{"formula": "Mg2Pd3Zn4", "sg": "C2/m", "xc": "PET-OMat-S (machine-learned potential)", "compression modulus [GPa]": 96}
{"formula": "Si2TiZr2", "sg": "P4/mbm", "xc": "PET-OMAD-S (machine-learned potential)", "elastic constant C44 [GPa]": 99.28, "ω_max(Γ) of the simulation cell [1/cm]": 414.2, "ΔE_mix vs. P4/mbm Ti3Si2 and P4/mbm Zr3Si2 [meV atom⁻¹]": -10.75, "Hill-averaged Poisson ratio": 0.268, "longitudinal acoustic velocity (polycrystalline average) [km s⁻¹]": 6.368, "aggregate shear-wave velocity VS [km s⁻¹]": 3.586}
{"formula": "Ga3InIr4La2", "sg": "P-4m2", "case": "Ru incorporated on the Ir sublattice (site 1 of 3), 25% Ru", "xc": "WC", "electronic density of states near the Fermi level (within about 0.4 eV) [states/eV per atom]": 0.547}
{"formula": "AuCoS2(10-10) surface", "sg": "R-3m", "case": "5.7 Å film", "xc": "DFT (PBEsol)", "work function Φ [eV]": 5.17}
{"formula": "Co5Fe2Si(100) surface", "sg": "Pbam", "case": "12.0 Å film", "xc": "DFT (r2SCAN)", "surface energy per unit area [J/m2]": 2.48}
{"formula": "Ru3GaAl2", "sg": "Cmmm", "case": "neutral Ga vacancy, 24-atom cell, from the pure elements", "xc": "hybrid DFT (HSE06)", "remark": "doubtful: it includes the strain energy of another functional's geometry", "formation energy E_f [eV]": 4.69}
{"formula": "EuRh2Ge2", "sg": "I4/mmm", "case": "(100) surface, 6.2 Å film", "xc": "hybrid DFT (HSE06)", "total magnetic moment per atom [Bohr magnetons per atom]": 1.37}
{"formula": "As2GaIn6PSb4", "sg": "Cm", "xc": "DFT (r2SCAN)", "mean atomic volume [Å^3/atom]": 30.8}
{"formula": "Sc4TiO4Se4", "sg": "C2/m", "case": "(100) surface, 6.6 Å film", "xc": "DFT (PBEsol)", "electronic density of states near the Fermi level (within about 0.2 eV) [states/eV per atom]": 0.378}
{"formula": "C5Ca4FeMnNi", "sg": "Cm", "xc": "DFT (PBEsol)", "mean separation ⟨d⟩ between nickel and its 2 closest neighbors [Å]": 1.800, "mean separation ⟨d⟩ between manganese and its 2 closest neighbors [Å]": 1.896}
{"formula": "Hf3S3Se7Ta2", "sg": "P3m1", "case": "neutral Ta vacancy (site 2 of 2), 45-atom cell", "xc": "r2SCAN+D3(BJ)", "electronic density of states near the Fermi level (within about 0.4 eV) [states/eV per atom]": 0.229}
{"formula": "Sc2CS", "sg": "P63/mmc", "case": "As substituting for S, 1 in 8", "xc": "DFT (PBEsol)", "electronic density of states near the Fermi level (within about 0.4 eV) [states/eV per atom]": 0.168}
{"formula": "HfNb2Sn2Zr(100) surface", "sg": "I4mm", "case": "4.0 Å film", "xc": "PBEsol+DMFT", "largest screened d-shell local moment in the paramagnetic phase [μ_B]": 0.243, "highest instantaneous on-site magnetic moment of the d electrons [μ_B]": 1.783, "effective mass enhancement": 1.071}
{"formula": "Pt4TaZn3", "sg": "P4/mmm", "case": "Ga incorporated on the Zn sublattice (site 2 of 2), 8.33% Ga", "xc": "DFT (r2SCAN)", "remark": "doubtful: the k-mesh, or the interpolation on it, may be too coarse", "unit-cell edge length a [Å]": 2.840, "unit cell dimension c [Å]": 14.59}
{"formula": "InPd12Y3", "sg": "P4/mmm", "case": "Ta incorporated on the Y sublattice (site 2 of 2), 1 in 6", "xc": "SG4", "remark": "doubtful: it includes the strain energy of another functional's geometry", "substitutional energy [eV]": 0.67}
{"formula": "Al5AsSe3Te", "sg": "Imm2", "xc": "DFT (PBEsol)", "remark": "doubtful: the cell and its end members may not have kept one structure", "ΔE_mix vs. Immm Al5AsSe4 and Immm Al5AsTe4 [meV atom⁻¹]": 15.08}
{"formula": "AuPSr", "sg": "I-4m2", "case": "neutral O interstitial defect, 30-atom cell, from the pure elements", "xc": "r2SCAN+D3(BJ)-ATM", "remark": "doubtful: it includes the strain energy of another functional's geometry", "formation energy E_f [eV]": -2.90}
{"formula": "Pd3Pt12V", "sg": "P4/mmm", "case": "Au incorporated on the Pt sublattice (site 3 of 5), 8.33% Au", "xc": "DFT (r2SCAN)", "electronic density of states near the Fermi level (within about 0.4 eV) [states/eV per atom]": 1.268}
{"formula": "BaSi2", "sg": "C2/m", "case": "Ga incorporated on the Si sublattice (site 2 of 2), 1 in 16", "xc": "DFT-LDA", "remark": "doubtful: the average over energy may be far from the value at the Fermi level itself, and can even change the other way", "electronic density of states near the Fermi level (within about 0.4 eV) [states/eV per atom]": 0.407}
{"formula": "CNSc3Sn", "sg": "P-3m1", "case": "S incorporated on the N sublattice, 1 in 6", "xc": "SevenNet-0 (machine-learned potential)", "substitutional energy [eV]": 0.05}
{"formula": "AsMn2(110) surface", "sg": "F-43m", "case": "7.7 Å film", "xc": "DFT-LDA", "remark": "doubtful", "total magnetic moment per atom [Bohr magnetons per atom]": 0.30}
{"formula": "AuMn2N(11-20) surface", "sg": "R-3m", "case": "7.2 Å film", "xc": "PBEsol+DMFT", "largest screened d-shell local moment in the paramagnetic phase [μ_B]": 3.628, "highest instantaneous on-site magnetic moment of the d electrons [μ_B]": 3.797}
{"formula": "In2Mg(010) surface", "sg": "Cm", "case": "5.0 Å film", "xc": "DFT (PBEsol)", "surface energy per unit area [J/m2]": 0.57}
{"formula": "alpha-quartz GeO2", "sg": "P3121", "case": "Li substituting for Ge, 1 in 9", "xc": "DD-r2SCANH", "calculated energy gap between occupied and unoccupied states [eV]": 4.048, "net magnetic moment of the simulation cell (spin only) [μ_B]": 3, "maximum spin magnetic moment on a single atom [μ_B]": 0.826}
{"formula": "GaAl3P2As2", "sg": "P3m1", "case": "(11-20) surface, 3.9 Å film", "xc": "DFT (r2SCAN)", "surface energy per unit area [J/m2]": 0.69}
{"formula": "Ni2VZn(110) surface", "sg": "P4/mmm", "case": "5.4 Å film", "xc": "mBEEF", "work function Φ [eV]": 4.54}
{"formula": "S6SeSn4Te", "sg": "R3m", "case": "neutral Te on the S site (site 1 of 2), 24-atom cell", "xc": "optB88-vdW", "calculated energy gap between occupied and unoccupied states [eV]": 0.000}
{"formula": "AgPd", "sg": "P-6m2", "xc": "hybrid DFT (HSE06)", "remark": "doubtful: it includes the strain energy of another functional's geometry", "enthalpy of formation [eV atom⁻¹]": -0.10}
{"formula": "Mg2Cd3S5", "sg": "R3m", "case": "Ag substituting for Mg (site 1 of 2), 1 in 8", "xc": "AM05", "remark": "doubtful: it includes the strain energy of another functional's geometry", "substitutional energy [eV]": 3.62}
{"formula": "Sc6TeSe", "sg": "Amm2", "xc": "DFT (r2SCAN)", "density [g cm⁻³]": 4.395, "average nearest-neighbor distance [Å]": 2.845, "unit-cell edge length a [Å]": 8.751, "b [Å]": 3.685, "unit cell dimension c [Å]": 11.16, "mean separation ⟨d⟩ between selenium and its 8 closest neighbors [Å]": 2.819}
{"formula": "C5Ge3Si8", "sg": "Cm", "case": "P incorporated on the Ge sublattice (site 1 of 3), 1 in 6", "xc": "DFT (r2SCAN)", "electronic density of states near the Fermi level (within about 0.4 eV) [states/eV per atom]": 0.120}
{"formula": "TaNbRu5Co", "sg": "P4/mmm", "case": "Fe substituting for Co, 1 in 4", "xc": "PET-OMat-S (machine-learned potential)", "substitutional energy [eV]": 0.17}